First-principles data

1. TiGeSi (space group C2/c), neutral Ti vacancy, 36-atom cell, from the pure elements: PET-OMAD-S (machine-learned potential) ΔE<sub>f</sub> 3.54 eV
2. ordered Cd<sub>0.25</sub>Hg<sub>0.75</sub>Te (space group P-43m, no. 215), As-for-Te substitution, 12.5% As doping: GGA-PBEsol (remark: doubtful) net spin magnetisation per cell 0.000 μB, highest spin magnetic moment among all atomic sites 0.000 μB